Within r²SCAN+rVV10, the antipolar Pbca phase of Hf0.5Zr0.5O2 with Ga substituted on 6.25% of the cation sites and 1.56% of the O sites vacant for charge compensation (+2% biaxial strain relative to the polar phase's (001) plane, lowest-energy orientation for this phase, one Hf15Zr15Ga2O63 SQS cell) is found to have an effective number of nearest neighbors of Ga of 4.9, a mean bond length around Ga of 1.986 Å, an effective number of nearest neighbors of Hf of 6.8, a mean bond length around Hf of 2.146 Å, an effective number of nearest neighbors of Zr of 6.6 and a mean bond length around Zr of 2.154 Å.